Simulation summary

α-cristobalite SiO2(101) with 4.9 NH2 per nm², etch step (*O)SiF3 + HF(g) + H2O(g) → *OH + H2O(g) + SiF4(g) (HF breaking the last Si-O back bond, with H2O as the proton's relay; once the site has reacted with 2 HF), 1.63 nm² cell; r2SCAN+rVV10 (remark: the saddle covers only a later part of the step; the surface is metastable, as it has a lower form; so low a frequency is only rough); lower bound on the transition state's imaginary frequency: 108 cm-1
hydroxylated α-Al2O3 (0001) with a bridging OH density of 15.3 nm⁻², reaction O-H* + As(NMe2)3 → O-As(NMe2)2* + HNMe2 (first ligand exchange), lateral cell size 1.37 nm²; r2SCAN+rVV10 (remark: so low a frequency is only rough); lower bound on the transition state's imaginary frequency: 38 cm-1